Computed values

Crystal & Case & Method & Centre-to-ligand Ag–C distance [angstrom] \\
\hline
gaseous Ag(CNMe)⁺ & singlet, cation of: (methyl isocyanide)silver & ωB97X-D3(BJ) & 2.110 \\
gaseous Ag(C2H4) & name: (ethylene)silver & ωB97X-D3(BJ) & 2.838 \\